r2SCAN+rVV10 gives Tl2TbHoSe4 (space group P2/m) an electron density of states mass of 2.9 m_e, an effective density of conduction states at 300 K of 1.3e+20 per cm³, a distance to the next conduction band of 0.01 eV, a hole mass of 0.28 m_e, a hole density of states mass of 0.30 m_e and an effective density of valence states at 300 K of 4.2e+18 per cm³.
r2SCAN+rVV10 gives C26H37ClO6SSi (space group P1) an electron density of states mass of 12 m_e, an effective density of conduction states at 300 K of 1.1e+21 per cm³, a distance to the next conduction band of 0.60 eV, a hole mass of 20 m_e, a hole density of states mass of 12 m_e and an effective density of valence states at 300 K of 1e+21 per cm³.
r2SCAN+U predicts that Mn5VO8 (space group C2/m) has an electron density of states mass of 4.8 m_e, an effective density of conduction states at 300 K of 2.6e+20 per cm³, a distance to the next conduction band of its spin of 0.50 eV, a distance to the conduction bottom of the other spin of 0.71 eV, a hole mass of 3.8 m_e and a hole density of states mass of 2.3 m_e.
r2SCAN+rVV10 predicts that KMnScTe3 (space group Cmcm) has an electron density of states mass of 3.4 m_e, an effective density of conduction states at 300 K of 1.6e+20 per cm³, a distance to the next conduction band of its spin of 0.00 eV, a hole mass of 0.74 m_e, a hole density of states mass of 0.99 m_e and an effective density of valence states at 300 K of 2.5e+19 per cm³.
r2SCAN meta-GGA gives K3Ag(SCN)4 (space group P21/c) an electron density of states mass of 1.3 m_e, an effective density of conduction states at 300 K of 3.6e+19 per cm³, a distance to the next conduction band of 0.01 eV, a hole mass of 19 m_e, a hole density of states mass of 10 m_e and an effective density of valence states at 300 K of 8.3e+20 per cm³.
r2SCAN+rVV10 predicts that C4H4N8O2 (space group P21/c) has an electron density of states mass of 5.8 m_e, an effective density of conduction states at 300 K of 3.5e+20 per cm³, a distance to the next conduction band of 0.03 eV, a hole mass of 3.3 m_e, a hole density of states mass of 6.6 m_e and an effective density of valence states at 300 K of 4.3e+20 per cm³.
r2SCAN meta-GGA gives SrAgScSe2S (space group Cmcm) an electron density of states mass of 0.94 m_e, an effective density of conduction states at 300 K of 2.3e+19 per cm³, a distance to the next conduction band of 0.06 eV, a hole mass of 0.61 m_e, a hole density of states mass of 0.70 m_e and an effective density of valence states at 300 K of 1.5e+19 per cm³.
r2SCAN+rVV10 gives Cs2Rb2HgSb2 (space group R-3m) an electron density of states mass of 0.29 m_e, an effective density of conduction states at 300 K of 3.9e+18 per cm³, a distance to the next conduction band of 0.83 eV, a hole mass of 2.7 m_e, a hole density of states mass of 8.1 m_e and an effective density of valence states at 300 K of 5.8e+20 per cm³.
r2SCAN meta-GGA gives Li3CmS3 (space group R-3) an electron density of states mass of 18 m_e, an effective density of conduction states at 300 K of 1.9e+21 per cm³, a distance to the next conduction band of its spin of 0.04 eV, a hole mass of 1.6 m_e, a hole density of states mass of 2.2 m_e and an effective density of valence states at 300 K of 8.2e+19 per cm³.
r2SCAN meta-GGA gives LiSr2(CN2)I3 (space group Fd-3m) an electron density of states mass of 1.0 m_e, an effective density of conduction states at 300 K of 2.6e+19 per cm³, a distance to the next conduction band of 0.00 eV, a hole mass of 3.8 m_e, a hole density of states mass of 7.6 m_e and an effective density of valence states at 300 K of 5.3e+20 per cm³.
r2SCAN meta-GGA predicts that FeAs4 (space group C2221) has an electron density of states mass of 2.0 m_e, an effective density of conduction states at 300 K of 7e+19 per cm³, a distance to the next conduction band of 0.07 eV, a hole mass of 1.5 m_e, a hole density of states mass of 2.9 m_e and an effective density of valence states at 300 K of 1.2e+20 per cm³.
r2SCAN meta-GGA predicts that strontium tantalum oxynitride (SrTaO2N) (space group Cc) has an electron density of states mass of 1.3 m_e, an effective density of conduction states at 300 K of 3.7e+19 per cm³, a distance to the next conduction band of 0.04 eV, a hole mass of 1.0 m_e, a hole density of states mass of 3.5 m_e and an effective density of valence states at 300 K of 1.6e+20 per cm³.
r2SCAN meta-GGA predicts that Li3CuV4O12 (space group C2) has an electron density of states mass of 4.7 m_e, an effective density of conduction states at 300 K of 2.6e+20 per cm³, a distance to the next conduction band of 0.02 eV, a hole mass of 9.4 m_e, a hole density of states mass of 8.7 m_e and an effective density of valence states at 300 K of 6.4e+20 per cm³.
r2SCAN+U gives Rb2CuCoF6 (space group Cmmm) an electron density of states mass of 9.8 m_e, an effective density of conduction states at 300 K of 7.7e+20 per cm³, a distance to the next conduction band of its spin of 2.50 eV, a hole mass of 7.3 m_e, a hole density of states mass of 8.7 m_e and an effective density of valence states at 300 K of 6.4e+20 per cm³.
r2SCAN meta-GGA predicts that Cs2KGa3F12 (space group R-3m) has an electron density of states mass of 0.55 m_e, an effective density of conduction states at 300 K of 1e+19 per cm³, a distance to the next conduction band of 3.03 eV, a hole mass of 27 m_e, a hole density of states mass of 31 m_e and an effective density of valence states at 300 K of 4.4e+21 per cm³.
r2SCAN meta-GGA gives K2Na2Eu4Ta2O13 (space group C2/c) an electron density of states mass of 14 m_e, an effective density of conduction states at 300 K of 1.3e+21 per cm³, a distance to the next conduction band of its spin of 0.00 eV, a distance to the conduction bottom of the other spin of 3.49 eV, a hole mass of 35 m_e and a hole density of states mass of 10 m_e.
r2SCAN+rVV10 gives CsAcMnS4 (space group P21/m) an electron density of states mass of 11 m_e, an effective density of conduction states at 300 K of 8.9e+20 per cm³, a distance to the next conduction band of its spin of 0.00 eV, a hole mass of 12 m_e, a hole density of states mass of 9.0 m_e and an effective density of valence states at 300 K of 6.8e+20 per cm³.
r2SCAN meta-GGA gives KHfF5 (space group Immm) an electron density of states mass of 10 m_e, an effective density of conduction states at 300 K of 8.4e+20 per cm³, a distance to the next conduction band of 0.16 eV, a hole mass of 28 m_e, a hole density of states mass of 18 m_e and an effective density of valence states at 300 K of 1.9e+21 per cm³.
r2SCAN meta-GGA predicts that KErMo2O8 (space group Pbcn) has an electron density of states mass of 4.2 m_e, an effective density of conduction states at 300 K of 2.1e+20 per cm³, a distance to the next conduction band of 0.00 eV, a hole mass of 3.6 m_e, a hole density of states mass of 6.4 m_e and an effective density of valence states at 300 K of 4.1e+20 per cm³.
r2SCAN meta-GGA gives AgScW2O8 (space group P1) an electron density of states mass of 4.7 m_e, an effective density of conduction states at 300 K of 2.5e+20 per cm³, a distance to the next conduction band of 0.30 eV, a hole mass of 2.8 m_e, a hole density of states mass of 3.6 m_e and an effective density of valence states at 300 K of 1.7e+20 per cm³.
r2SCAN meta-GGA gives NaYbCu2F8 (space group I422) an electron density of states mass of 20 m_e, an effective density of conduction states at 300 K of 2.3e+21 per cm³, a distance to the next conduction band of its spin of 4.33 eV, a distance to the conduction bottom of the other spin of 1.12 eV, a hole mass of 20 m_e and a hole density of states mass of 8.4 m_e.
r2SCAN+rVV10 predicts that C16H16BrF3O2 (space group P21) has an electron density of states mass of 17 m_e, an effective density of conduction states at 300 K of 1.7e+21 per cm³, a distance to the next conduction band of 0.00 eV, a hole mass of 16 m_e, a hole density of states mass of 7.9 m_e and an effective density of valence states at 300 K of 5.5e+20 per cm³.
r2SCAN meta-GGA gives Ac2(CN2)NI (space group Cmmm) an electron density of states mass of 0.92 m_e, an effective density of conduction states at 300 K of 2.2e+19 per cm³, a distance to the next conduction band of 0.99 eV, a hole mass of 1.7 m_e, a hole density of states mass of 2.2 m_e and an effective density of valence states at 300 K of 8.1e+19 per cm³.
r2SCAN+U predicts that Ba2TmMoO6 (space group I4/mmm) has an electron density of states mass of 2.1 m_e, an effective density of conduction states at 300 K of 7.4e+19 per cm³, a distance to the next conduction band of its spin of 0.18 eV, a hole mass of 4.1 m_e, a hole density of states mass of 4.5 m_e and an effective density of valence states at 300 K of 2.4e+20 per cm³.